Simulation summary

a mean-field microkinetic model on rev-vdW-DF2 (worse than guessing on published processes) predicts that thermal ALD of ScSi on Sc/Si-terminated ScSi(010) (axes c < a < b) from Sc(Me-amd)3, then SiCl4, then H2 (doses: 10 Pa for 2 s then 100 Pa for 10 s then 100 Pa for 10 s, with 5 s purges, Me-amd: N,N'-dimethylacetamidinate) (remark: this model missed its lab check; the model has no silicide that is richer in Si; the model has no sink for the precursor's carbon, so any that stays limits growth; some by-products' volatility is assumed; saturation is unsure, as dense layers rebuild the surface; no growth of ScSi, with solid C favoured; that may be false, as this functional puts deposition too far uphill) has a net GPC (Sc, 200 °C) of 0.00 atoms/nm².